{"compound": "SnSi5C3Ge3", "space_group": "P3m1", "method": "PET-MAD-S 1.6 (machine-learned potential)", "shear modulus (Hill average) [GPa]": 61.39, "Young's modulus (Hill average) [GPa]": 155.4, "elastic constant C11 [GPa]": 187.8, "elastic constant C12 [GPa]": 59.74, "elastic constant C13 [GPa]": 60.50, "elastic constant C33 [GPa]": 269.0}
{"compound": "trigonal CdSSeZn", "space_group": "P3m1", "method": "Stillinger-Weber (force field)", "shear modulus (Hill average) [GPa]": 37.62, "Young's modulus (Hill average) [GPa]": 95.21, "elastic constant C11 [GPa]": 118.9, "elastic constant C12 [GPa]": 41.91, "elastic constant C13 [GPa]": 39.79, "elastic constant C33 [GPa]": 128.6}
{"compound": "trigonal AlGaN4Y2", "space_group": "P3m1", "method": "SevenNet-l3i5 (machine-learned potential)", "shear modulus (Hill average) [GPa]": 36.30, "Young's modulus (Hill average) [GPa]": 99.68, "elastic constant C11 [GPa]": 186.2, "elastic constant C12 [GPa]": 85.50, "elastic constant C13 [GPa]": 106.3, "elastic constant C33 [GPa]": 216.5}
{"compound": "diamond cubic Si", "space_group": "Fd-3m", "lab value": "shear modulus = 67 GPa (polycrystal, 298 K), Young's modulus = 162 GPa, Poisson's ratio = 0.22 (polycrystal, polysilicon), microindentation hardness = 1150 kgf/mm², longitudinal speed of sound = 9101 m/s", "method": "Tersoff (force field)", "shear modulus (Hill average) [GPa]": 51.68, "Young's modulus (Hill average) [GPa]": 131.8, "energy relative to the lonsdaleite structure [meV/atom]": 0.000, "Poisson's ratio (Hill average)": 0.275, "Vickers hardness (empirical estimate) [GPa]": 7.803, "longitudinal speed of sound in a polycrystal [km/s]": 8.462}
{"compound": "B1 lead monosulfide", "lab value": "shear modulus = 34.3 GPa (treated as isotropic solid), Young's modulus = 84 GPa (cubic, polycrystal, 293 K), C11 = 127 GPa (galena, single crystal, 298 K), C12 = 28.9 GPa (galena, 298 K), C44 = 25 GPa (galena, single crystal, 298 K), Poisson's ratio = 0.267 (isotropic-solid value)", "method": "DFT-LDA", "shear modulus (Hill average) [GPa]": 35.36, "Young's modulus (Hill average) [GPa]": 89.84, "elastic constant C11 [GPa]": 163.8, "elastic constant C12 [GPa]": 15.92, "elastic constant C44 [GPa]": 20.50, "Poisson's ratio (Hill average)": 0.270}
{"compound": "Pb2CaTa3O9", "space_group": "P4/mmm", "method": "MACE-MPA-0 (machine-learned potential)", "shear modulus (Hill average) [GPa]": 64.93, "Young's modulus (Hill average) [GPa]": 173.9, "elastic constant C11 [GPa]": 317.9, "elastic constant C12 [GPa]": 114.1, "elastic constant C13 [GPa]": 108.2, "elastic constant C33 [GPa]": 321.2}
{"compound": "cubic CsSnBr3", "space_group": "Pm-3m", "method": "GGA-PBEsol", "shear modulus (Hill average) [GPa]": 9.40, "Young's modulus (Hill average) [GPa]": 24.79, "elastic constant C11 [GPa]": 53.36, "elastic constant C12 [GPa]": 7.39, "elastic constant C44 [GPa]": 4.64}
{"compound": "monoclinic Cd4S2SeTe", "space_group": "Pm", "method": "PBE+D3(BJ)", "shear modulus (Hill average) [GPa]": 13.37, "Young's modulus (Hill average) [GPa]": 36.85, "Poisson's ratio (Hill average)": 0.378, "longitudinal speed of sound in a polycrystal [km/s]": 3.594, "transverse speed of sound in a polycrystal [km/s]": 1.592}